Q: What does r2SCAN+rVV10//rev-vdW-DF2 give for the reaction Al(C2H5)2(dmap)* → Al(C2H5)(dmap)* + C2H5* on Al/Ni-terminated NiAl(110) (dmap: 1-dimethylamino-2-propoxide) (remark: the same calculation in rev-vdW-DF2 missed its lab check)?
A: The transition-state energy relative to the adsorbed reactant is 0.29 eV and the transition-state level on the energy profile, with the gas-phase reactant as zero is -1.56 eV.

Q: What does RPBE give for diffusion of the Co vacancy along the coincidence interface of Si-terminated CoSi2(111) with bcc Ta(110) (coincidence lattice with 5:8 surface cells, θ = 24.7°, ε(Ta) = 0.5%, -1.5%) (remark: the same calculation in r2SCAN missed its lab check; an idealized interface)?
A: The E_m along [-101] is 2.54 eV, the E_m along [1-21] is 2.54 eV, the excess migration barrier over bulk for the easiest direction is 0.22 eV and the migration barrier in the easiest direction minus the bulk's, plus the segregation energy is -0.81 eV.

Q: What does scalar-relativistic r2SCAN give for the H–Au pair (neutral atoms, isolated) (lowest-lying state found, rV(r)/(Z_1Z_2) in atomic units) (remark: not checked against measurements)?
A: The Coulomb screening function at an internuclear distance of 0.07 Å is 0.524, the Coulomb screening function at an internuclear distance of 0.1 Å is 0.426, the Coulomb screening function at an internuclear distance of 0.125 Å is 0.363, the Coulomb screening function at an internuclear distance of 0.15 Å is 0.311, the Coulomb screening function at an internuclear distance of 0.2 Å is 0.230 and the Coulomb screening function at an internuclear distance of 0.25 Å is 0.175.

Task: estimate the r2SCAN on r2SCAN+rVV10 geometries result for the reaction B-N + NH3 → B-NH2 + H-N of one molecule with one B-N bond in SiBCN (amorphous, 8 at% H, model formula Si28B24N54C8H10) (at one reaction site screened for a low transition-state energy, with a 1.46 Å bond, first shell of attacked B: 1 N and 2 C, of leaving N: 1 B and 2 Si at 98° and 130° from that bond) (remark: the same calculation in r2SCAN+rVV10 missed its lab check on reaction energies; the glass is a bond-switching model; this glass's gap and easiest reactions may be those of defects; the attacked bond doesn't fully break).
Answer: energy of the product minus that of the free molecule plus the empty glass -0.40 eV

Q: What does transition-state theory on RPBE with r2SCAN+rVV10's prefactor give for a single Cu adatom at a close-packed step on the Ir(100) surface (remark: the same calculation in r2SCAN+rVV10 missed its lab check on barriers)?
A: The on-terrace surface-diffusion hopping rate per path at 25 °C is 400 s⁻¹, the on-terrace surface-diffusion hopping rate per path at 100 °C is 40000 s⁻¹, the on-terrace surface-diffusion hopping rate per path at 250 °C is 7.6e+06 s⁻¹ and the on-terrace surface-diffusion hopping rate per path at 400 °C is 1.4e+08 s⁻¹.

Q: What does PBE0-D3(BJ)//ωB97X-D3(BJ) give for the metathesis reaction IrF6 + BH3 → IrHF5 + BH2F in the gas phase (remark: not checked against measurements; DFT didn't confirm the whole path; strong spin-orbit coupling is left out)?
A: The transition-state enthalpy at 298 K (relative to the separated reactants, quartet path, step 2 of 2) is -30.7 kJ/mol.

Task: estimate the r2SCAN result for an O atom (bonded to 3 Ga; 2.71 Å from the defect) at interstitial H (charge -1; as a hydroxyl; nearest metals Zn at 2.5 Å, Zn at 2.6 Å, Zn at 2.7 Å, Ga at 2.8 Å and Ga at 2.8 Å) in amorphous In-Ga-Zn-O (In:Ga:Zn = 1:3:6) (remark: such values missed their lab check; a learned potential made the glass; metals trap two of the electrons, and in HSE06 such forms are almost never as stable as charge +1).
Answer: oxygen-17 quadrupolar coupling C_Q 5.82 MHz and quadrupolar asymmetry parameter η_Q 0.18

Task: estimate the HSE06 result for Au on Zr's site in HfZrO4 in P21 (an ordered alloy).
Answer: distance between Au and its nearest neighbor O in the +1 charge state 1.97 Å, Au off-site displacement, q = +1 0.35 Å, distance between Au and its nearest neighbor O in the 0 charge state 1.99 Å, Au off-site displacement, q = 0 0.31 Å, distance between Au and its nearest neighbor O in the -1 charge state 1.98 Å and Au off-site displacement, q = -1 0.27 Å

Task: estimate the r2SCAN result for oxygen vacancy in amorphous In–Ga–Zn–O (In:Ga:Zn = 1:1:4) (Fermi level at the conduction band edge, relative to ½O2) (remark: a learned potential made the glass; not checked against measurements; some of its traps are shallow in r2SCAN, and may ionise in a larger cell).
Answer: formation energy standard deviation among defect sites, charge 0 0.32 eV

Task: estimate the r2SCAN+rVV10 on rescaled PBEsol geometries result for the (3 -1 1) surface of RuAl in Pm-3m (unreconstructed, vicinal to Al-ended (100), lowest-energy edge termination in PBEsol at midway chemical potentials, whose least coordinated atom is Al with 6 neighbours, stoichiometric) (remark: not checked against measurements).
Answer: specific surface energy (chemical potentials midway between the pure elements' limits) 2.21 J/m2

Task: estimate the r2SCAN result for Hf0.5Zr0.5O2:Si (6.25 cat%) in the monoclinic P21/c phase (0 GPa, Hf15Zr15Si2O64 quasirandom supercell, single configuration) (remark: not checked against measurements).
Answer: shortest cell edge in the pseudocubic setting 5.125 Å, intermediate pseudocubic lattice parameter 5.139 Å and maximum pseudocubic lattice parameter 5.362 Å

Q: What does r2SCAN give for an In atom (bonded to 5 O; 3.98 Å from the defect) at an O vacancy holding one H (charge +1; as H on metal; the missing O was bonded to 2 In and 1 Zn; nearest metals Zn at 1.9 Å, In at 2.1 Å, In at 2.3 Å, Ga at 3.2 Å and Ga at 3.3 Å) in melt-quenched amorphous InGaZnO4 (quench rate 270 K/ps) (remark: not checked against measurements; a learned potential made the glass; without the cell's charged background, about 0.2 eV higher per unit of positive charge; with the core hole its sign may differ)?
A: The initial-state In 1s core-level shift (CLS) from the mean In binding energy in the defect-free film is -0.10 eV and the defect-induced initial-state shift in the In 1s binding energy of the same atom is 0.00 eV.

Q: What does r2SCAN ΔSCF on HSE06 geometries give for an O atom (bonded to 2 Si at 1.68 to 1.69 Å and 1 Hf at 2.81 Å; 0.3 Å into the amorphous HfO2 from the interface) in a stack of HfO2 on Si(001) (remark: atoms' shifts narrowly missed their lab check; one small model of the interface)?
A: The O 1s XPS peak shift towards higher binding energy from the average position inside the amorphous HfO2 is 1.36 eV.

Task: estimate the B2GP-PLYP-D3(BJ)//ωB97X-D3(BJ) result for the electron-induced loss of a singly charged oxygen cation from gas-phase MoO2Br2 leaving neutral MoOBr2 and 2 free electrons (remark: not checked against measurements).
Answer: thermochemical reaction threshold ΔE(0 K) 20.06 eV

Q: What does r2SCAN+rVV10 give for Y-doped wurtzite AlN with Y on 33.3% of cation sites ((0001)-oriented film at 0% biaxial strain, single Al32Y16N48 special quasirandom structure, monodomain) (remark: not checked against measurements)?
A: The C11 is 256 GPa, the C12 is 134 GPa, the C13 is 122 GPa, the C33 is 227 GPa and the C44 is 76 GPa.

Q: What does DD-RSH-CAM give for an interstitial Si atom in C (carbon) in No. 227 (remark: a lower state may be missing; not converged with the cell's size; this method missed its lab check on levels)?
A: The photoluminescence linewidth at room temperature for recombination of a valence-band hole with the defect in charge state -1 is 0.39 eV.